Calculated properties

We ran RPBE ΔSCF on r²SCAN+rVV10 geometries on a surface Ni atom (bonded to 4 Si, and to Cl of the adsorbate; 0.1 Å above the adsorbate-free surface's top heavy atom; one of 2 alike) beside intact adsorbed MoCl5 on bare NiSi(010), in the setting Pnma, whose b is the shortest axis (coverage 0.89 per nm²) (remark: its lab check passed, but had no case like this; the thin slab distorts; the surface is metastable, as it has a lower form; partly dissociated, with a bond stretched by over 18%; its calibration, in a metal, may not carry over; at best metastable, as a reacted form is lower) and found that its BE(Ni 2p3/2) relative to the Fermi edge with single-line experimental calibration is 852.81 eV.